monoclinic Au2Ag7Ga2 [C2/m] by PBEsol → lattice constant a 5.724 angstrom, lattice parameter b 8.013 angstrom, lattice parameter c 8.102 angstrom, calculated density 11.55 g/cm^3, mean nearest-neighbour (NN) spacing 2.651 angstrom, conventional unit-cell parameter β 94.80 degrees
Nb3Se2, neutral Se vacancy in a sheet, 45 atoms per supercell by LDA → vacuum work function 4.25 eV
tetragonal ScZrBi [P4/nmm] by MACE-MPA-0 (machine-learned potential) → enthalpy of formation -0.49 eV/atom
Nb3V2CN4 [P3m1], neutral Nb-on-V antisite (next to 3 C and 3 N), 40-atom cell by v2-sregTM → D(E) averaged from about 0.4 eV below to about 0.4 eV above E_F 0.380 states/eV per atom
BaRhIrSn2 [P4/nmm], (100) surface, 4.6 Å film by PBEsol → vacuum work function 3.39 eV
hexagonal close-packed Sn(11-20) slab, d_slab = 6.7 Å by r2SCAN → surface energy σ 0.16 J/m^2 [observed: Sn (I41/amd): mean surface energy 0.68 J/m² (at the melting point)]
triclinic Sc6SbAs3S2 [P-1], neutral N interstitial defect, 36 atoms per supercell by MS1 → D(E) averaged from about 0.4 eV below to about 0.4 eV above E_F 0.290 states/eV per atom
trigonal LaSc2NO2 [P-3m1] by SevenNet-l3i5 (machine-learned potential) → enthalpy of formation -2.55 eV/atom